Computed values

bare W(110) surface, reaction Ta(NtBu)(NMe2)3 → Ta(NtBu)(NMe2)2* + NMe2* (Ta(NtBu)(NMe2)3 = (tert-butylimido)tris(dimethylamido)tantalum) at a full inhibitor layer of aniline (bound by aniline → C6H6N* + ½ H2; 2.0 per nm²), less one molecule per cell,, lateral cell area: 1.48 nm² / r2SCAN+rVV10 (remark: not checked against measurements) / reaction energy with the products still adsorbed, referenced to the separated reactants -2.36 eV
TiN(100) (clean surface), reaction [C2H6N]* + Ru(PhEt)(Et-chd) → [C2H6N]Ru(PhEt)* + Et-chd (Ru(PhEt)(Et-chd) = (1-ethyl-1,4-cyclohexadiene)(ethylbenzene)ruthenium) at a full inhibitor layer of bis(dimethylamino)dimethylsilane (bound by SiMe2(NMe2)2 → SiC4H12N* + C2H6N*; 1.1 per nm²), lateral cell area: 1.78 nm² / optB88-vdW//r2SCAN+rVV10 (remark: not checked against measurements; a spectator ligand has slipped on or left its metal) / overall reaction energy, separated reactants to separated products 0.21 eV
reaction Al(N(CH3)2)(C2H5)2* → Al(N(CH3)2)(C2H5)* + C2H5* on Al-terminated Al3Ta(110) / r2SCAN+rVV10//rev-vdW-DF2 (remark: this method puts whole depositions too far uphill) / energy of reaction with all species adsorbed separately 0.19 eV
bare Cu(111), reaction tBuCOOH → O2CtBu* + H* (by O-H scission; tBuCOOH = pivalic acid), 0.88 nm² cell / rev-vdW-DF2//r2SCAN+rVV10 (remark: not checked against measurements) / reaction energy with the products still adsorbed, referenced to the separated reactants -0.85 eV
SiO2(101) surface (α-cristobalite) bearing 4.9 OH/nm² as single silanols, reaction O-Hf(NEtMe)3* + MeNH2 → O-Hf(NHMe)(NEtMe)2* + HNEtMe (co-reactant's ligand exchange; following O-H* + Hf(NEtMe)4 → O-Hf(NEtMe)3* + HNEtMe; the grafted Hf is bonded to one O and one OH of the surface), 1.63 nm² slab cell / ωB97M-V//r2SCAN+rVV10 (remark: not checked against measurements; other bonds change too) / reaction energy ΔE, separated reactants → separated products -1.20 eV / energy change from separated reactants to products still adsorbed on the surface -0.74 eV
scission of a ring bond in cyclo[CCCCH(O)CH]*, yielding CCHCH(O)CC*, on Ru(10-15) / optB88-vdW//rev-vdW-DF2 (remark: not checked against measurements) / energy of reaction with all species adsorbed separately -0.69 eV
reaction Rh(acac)3* + H* → Rh(acac)2* + Hacac* on Si-terminated MnP-type RhSi(011) (axes b < a < c), Hacac: acetylacetone (enol), acac: acetylacetonate / RPBE//rev-vdW-DF2 (remark: this method puts whole depositions too far uphill) / energy of reaction with all species adsorbed separately -2.51 eV
Si(CH3)(CHCH2)* → SiCH3* + CH2CH* on Al-terminated θ-CuAl2(001) / RPBE//rev-vdW-DF2 (remark: not checked against measurements) / energy of reaction with all species adsorbed separately -0.29 eV